Calculated properties

According to r2SCAN with a full core hole, an O atom (neighbours Ga at 1.88 Å (which has 4 O), Ga at 1.92 Å (5 O), In at 2.11 Å (4 O); 3.41 Å from the defect) at an O vacancy (charge 0; the missing O was bonded to 2 In and 2 Zn; nearest metals In at 1.8 Å, In at 2.2 Å, Zn at 2.5 Å and Zn at 2.6 Å) in low-density amorphous structure of InGaZnO4 at 5.24 grams per cubic centimetre (1 eV smearing, energy calibration from the experimental ZnO peak position) (remark: such values missed their lab check; a learned potential made the glass) has an O K-edge XANES onset energy at σ = 0.25 Mb of 531.58 eV, an O K-edge XAS centroid (528–548 eV) of 538.79 eV, a X-ray absorption peak energy E_p (O K edge, 1st of 5 peaks) of 535.4 eV, a position of the 2nd of 5 oxygen K-edge absorption peaks of 537.6 eV, an O K-edge XAS peak energy E_peak (3rd of 5) of 539.9 eV and an oxygen K-edge absorption peak energy (4th of 5 peaks) of 544.2 eV.